| crystal | symmetry | case | functional | remark | result |
|---|---|---|---|---|---|
| Al7BN8 | Cm | C on N's site, an ordered alloy, on the 2a site with 1 B + 3 Al neighbours at a mean 1.83 Å | r²SCAN | - | unpaired-electron count n_unp at a net charge of +3 0.0; unpaired-electron count n_unp at a net charge of +2 1; unpaired-electron count n_unp at a net charge of 0 1; unpaired-electron count n_unp at a net charge of -1 0.0; m_loc(C), q = +2, PAW-sphere projection 0.32 μB; m_loc(C), q = 0, PAW-sphere projection 0.34 μB |
| monoclinic As2Se3 | P21/c | Sn on Se's site, on the 4e site with 2 As neighbours at a mean 2.41 Å | r²SCAN+rVV10 | - | unpaired-electron count n_unp at a net charge of +2 0.0; unpaired-electron count n_unp at a net charge of +1 1; unpaired-electron count n_unp at a net charge of 0 0.0; unpaired-electron count n_unp at a net charge of -1 1; unpaired-electron count n_unp at a net charge of -2 0.0; m_loc(Sn), q = +1, PAW-sphere projection 0.17 μB |
| alpha-Si₃N₄ | - | Bi_Si, at the 6c position, 4 × N at ⟨d⟩ = 1.74 Å | r²SCAN | - | unpaired-electron count n_unp at a net charge of +1 0.0; unpaired-electron count n_unp at a net charge of 0 1; unpaired-electron count n_unp at a net charge of -1 0.0; unpaired-electron count n_unp at a net charge of -3 0.0; unpaired-electron count n_unp at a net charge of -4 1; unpaired-electron count n_unp at a net charge of -5 0.0 |
| 2H-MoS₂ | P6₃/mmc | Wᵢ | r²SCAN+rVV10 | the spin is unsure; a lower state may be missing | unpaired-electron count n_unp at a net charge of +3 3; unpaired-electron count n_unp at a net charge of -2 2; m_loc(W), q = +3, PAW-sphere projection 2.28 μB; m_loc(W), q = -2, PAW-sphere projection 0.76 μB |
| wurtzite ZnO | P63mc | Li on Zn's site | r²SCAN | - | unpaired-electron count n_unp at a net charge of 0 1; unpaired-electron count n_unp at a net charge of -1 0.0 |
| 2H-WS₂ | P6₃/mmc | I_S | r²SCAN+rVV10 | the spin is unsure | unpaired-electron count n_unp at a net charge of +1 0.0; unpaired-electron count n_unp at a net charge of 0 1; m_loc(I), q = 0, PAW-sphere projection 0.07 μB |
| sinoite (Si₂ON₂) | - | B_Si | r²SCAN | - | unpaired-electron count n_unp at a net charge of 0 1; unpaired-electron count n_unp at a net charge of -1 0.0 |
| beta-Ga₂O₃ | C2/m | Nᵢ | r²SCAN | the spin is unsure; a lower state may be missing | unpaired-electron count n_unp at a net charge of +3 0.0; unpaired-electron count n_unp at a net charge of +2 1; unpaired-electron count n_unp at a net charge of +1 2; unpaired-electron count n_unp at a net charge of 0 1; unpaired-electron count n_unp at a net charge of -1 0.0; m_loc(N), q = +2, PAW-sphere projection 0.42 μB |
| orthorhombic hafnium zirconium oxide (HfZrO₄) | Cmmm | Co_Zr | r²SCAN | - | unpaired-electron count n_unp at a net charge of +2 3; unpaired-electron count n_unp at a net charge of +1 2; unpaired-electron count n_unp at a net charge of 0 1; unpaired-electron count n_unp at a net charge of -2 3; unpaired-electron count n_unp at a net charge of -3 2; m_loc(Co), q = +2, PAW-sphere projection 1.27 μB |
| cubic BN | - | O_N | r²SCAN | - | unpaired-electron count n_unp at a net charge of +1 0.0; unpaired-electron count n_unp at a net charge of 0 1 |
| tetragonal GeSi₃ | P-4m2 | Znᵢ, ordered alloy | r²SCAN | the spin is unsure; a lower state may be missing | unpaired-electron count n_unp at a net charge of +2 0.0; unpaired-electron count n_unp at a net charge of +1 1; unpaired-electron count n_unp at a net charge of 0 0.0; m_loc(Zn), q = +1, PAW-sphere projection 0.16 μB |
| zinc-blende ZnTe | - | Si_Zn | r²SCAN+rVV10 | - | unpaired-electron count n_unp at a net charge of +2 0.0; unpaired-electron count n_unp at a net charge of +1 1; unpaired-electron count n_unp at a net charge of 0 0.0; unpaired-electron count n_unp at a net charge of -2 0.0; m_loc(Si), q = +1, PAW-sphere projection 0.17 μB |
| cubic CaF₂ | - | Li_Ca | r²SCAN | - | unpaired-electron count n_unp at a net charge of +1 0.0; unpaired-electron count n_unp at a net charge of 0 1; unpaired-electron count n_unp at a net charge of -1 0.0; m_loc(Li), q = 0, PAW-sphere projection 0.00 μB |
| cubic CdS | F-43m | Sb_Cd | r²SCAN | - | unpaired-electron count n_unp at a net charge of +3 0.0; unpaired-electron count n_unp at a net charge of +2 1; unpaired-electron count n_unp at a net charge of +1 0.0; m_loc(Sb), q = +2, PAW-sphere projection 0.12 μB |
| zinc-blende BP | F-43m | Mg on B's site | r²SCAN | - | unpaired-electron count n_unp at a net charge of 0 1; unpaired-electron count n_unp at a net charge of -1 0.0; m_loc(Mg), q = 0, PAW-sphere projection 0.03 μB |
| cubic Y2O3 | Ia-3 | interstitial Cl | r²SCAN | a lower state may be missing | unpaired-electron count n_unp at a net charge of 0 1 |
| β-SiC | - | Ni_Si | r²SCAN | - | unpaired-electron count n_unp at a net charge of +2 0.0; unpaired-electron count n_unp at a net charge of +1 1; unpaired-electron count n_unp at a net charge of 0 2; unpaired-electron count n_unp at a net charge of -1 3; m_loc(Ni), q = +1, PAW-sphere projection 0.49 μB; m_loc(Ni), q = 0, PAW-sphere projection 1.03 μB |
| tetragonal perovskite BaTiO₃ | - | Ge_Ti | r²SCAN | the perfect host is probably unstable at 0 K | unpaired-electron count n_unp at a net charge of +1 1; unpaired-electron count n_unp at a net charge of 0 0.0 |
| Ta3N5 | Cmcm | Ge on Ta's site, on the 8f site with 6 N neighbours at a mean 2.09 Å | r²SCAN | - | unpaired-electron count n_unp at a net charge of +3 0.0; unpaired-electron count n_unp at a net charge of +2 1; unpaired-electron count n_unp at a net charge of +1 0.0; unpaired-electron count n_unp at a net charge of -1 0.0 |
| cubic SrTiO3 | Pm-3m | Na on Ti's site | r²SCAN | - | unpaired-electron count n_unp at a net charge of -1 0.0; unpaired-electron count n_unp at a net charge of -2 1; unpaired-electron count n_unp at a net charge of -3 0.0 |
| rock-salt MgO | - | Alᵢ | r²SCAN | the spin is unsure; a lower state may be missing | unpaired-electron count n_unp at a net charge of +3 0.0; unpaired-electron count n_unp at a net charge of +2 1; unpaired-electron count n_unp at a net charge of +1 0.0; m_loc(Al), q = +2, PAW-sphere projection 0.20 μB |
| diamond (C) | - | Li_C | r²SCAN | the spin is unsure | unpaired-electron count n_unp at a net charge of +1 2; unpaired-electron count n_unp at a net charge of -2 1; unpaired-electron count n_unp at a net charge of -3 0.0; m_loc(Li), q = +1, PAW-sphere projection 0.27 μB; m_loc(Li), q = -2, PAW-sphere projection 0.08 μB |
| rhombohedral LiNbO₃ | R3c | Crᵢ | r²SCAN | a lower state may be missing; the guest may have taken a host atom's site | unpaired-electron count n_unp at a net charge of +6 0.0; unpaired-electron count n_unp at a net charge of +5 1; unpaired-electron count n_unp at a net charge of +4 2; unpaired-electron count n_unp at a net charge of +3 3; m_loc(Cr), q = +5, PAW-sphere projection 1.07 μB; m_loc(Cr), q = +4, PAW-sphere projection 1.87 μB |
| wurtzite GaN | P6₃mc | Coᵢ | r²SCAN | a lower state may be missing | unpaired-electron count n_unp at a net charge of +2 3; unpaired-electron count n_unp at a net charge of +1 2; unpaired-electron count n_unp at a net charge of 0 1; m_loc(Co), q = +2, PAW-sphere projection 2.36 μB; m_loc(Co), q = +1, PAW-sphere projection 1.75 μB; m_loc(Co), q = 0, PAW-sphere projection 0.94 μB |